Calculated properties

When the aqueous Si(OH)3-F + H2O reaction (Si–F cleavage assisted by H3PO4) (3 additional explicit water molecules, 1 M etchant, associative mechanism) is calculated with LC-ωPBE-D3(BJ)/SMD//B3LYP-D4 (remark: this method missed its lab check; in ωB97M-V/SMD it lies below a neighboring minimum, so is no barrier from that side), the Gibbs free energy change from the isolated reactants to the second transition state (hydrogen transfer) at 25 °C is 50.6 kJ mol⁻¹.